Calculated properties

At the r2SCAN level, TaW10Mo3As (space group P4/nmm) shows an enthalpy of formation of -0.04 eV/atom.